Calculated properties

| formula | space group | functional | elastic constant C44 [GPa] | Poisson's ratio (Hill average) | longitudinal speed of sound in a polycrystal [km/s] | transverse speed of sound in a polycrystal [km/s] | elastic Debye temperature [K] |
|---|---|---|---|---|---|---|---|
| Sr2Au2PAs | P-6m2 | PBEsol | 31.64 | 0.256 | 3.888 | 2.226 | 257.7 |
| Sc$_4$AsS$_4$ | I4/m | MACE-MPA-0 (machine-learned potential) | 41.41 | 0.204 | 6.362 | 3.878 | 469.1 |